Calculated properties

HSE06 with spin–orbit coupling run on interface of SiGe (Ge content 37.5%) with Si on a (001) Si substrate finished: electron barrier from the first layer into the second = -0.125 eV, hole barrier from the first layer into the second = 0.392 eV, theoretical first layer's gap = 0.856 eV, theoretical second layer's gap = 1.12 eV
r2SCAN+rVV10 with HSE06 band edges run on I41md TaP(001) on Pm-3m BaSnO3(110), fit 3 (remark: this method failed a lab check: a barrier's change between two metals on one substrate) finished: electron barrier = -0.949 eV, hole barrier = 3.53 eV
r2SCAN+rVV10 with HSE06 band edges run on Ca (111) on fluorite-type SrF₂ (111) finished: electron barrier = 1.15 eV
r2SCAN+rVV10 with HSE06 band edges run on PtCoO₂ (011̄2) deposited on hexagonal GaN (0001)A (remark: this method failed a lab check: a barrier's change between two metals on one substrate) finished: electron barrier = 1.64 eV, hole barrier = 1.56 eV
r2SCAN+rVV10 run on HfTe₂ (0001) on ZrSi₂ (001) finished: work of separation = 0.645 J/m², shortest distance across = 2.98 Å, contact potential = 0.388 eV
DFT-r2SCAN run on MgVSiO4 (Imma) finished: volume = 9.7 Å³/atom
G0W0 with spin-orbit coupling run on Y2O2(O2) (P31m) finished: theoretical band gap = 6.28 eV
r2SCAN+rVV10 run on monolayer WSi2N4 on Y(0001) (remark: the sheet didn't stay whole) finished: unrelaxed work of separation = 2.17 J/m², spacing = 2.62 Å, work function of the contact = 3.17 eV, change of vacuum level on adding the sheet = 0.810 eV
DFT-r2SCAN run on InAs (001)–PtGe₂ interface finished: interface energy = 0.618 J/m²
r2SCAN+rVV10 run on HoRh (110) on KCl (100) finished: shortest distance across = 2.59 Å, interface dipole = 2.30 eV
DFT-HSE06 run on MgO₄V₃ (C2/m) finished: theoretical least direct gap = 3.39 eV
r2SCAN+rVV10 run on Pmc21 InGaN2(010) [wurtzite (10-10)] on P63mc AlN(11-20) finished: work of separation = 2.07 J/m², shortest distance across = 1.56 Å, interface dipole = 0.507 eV
r2SCAN+rVV10 with HSE06 band edges run on CdTe (110) grown on YPtSb (110) finished: valence offset (film less substrate) = -1.57 eV, conduction offset (film less substrate) = -0.921 eV
r2SCAN+rVV10 with HSE06 band edges run on Sr₂Sn (100) grown on BaSb₂O₆ (112̄0) finished: valence offset (film less substrate) = 4.62 eV, conduction offset (film less substrate) = 0.282 eV
r2SCAN+rVV10 with HSE06 band edges run on HfW₂ (100) deposited on Si (100) (remark: this method failed a lab check: a barrier's change between two metals on one substrate) finished: electron barrier = 0.306 eV, hole barrier = 0.810 eV
r2SCAN+rVV10 run on V₃Sn (110) on SnO₂ (110), coincidence cell 2 finished: shortest distance across = 1.90 Å, interface dipole = -1.80 eV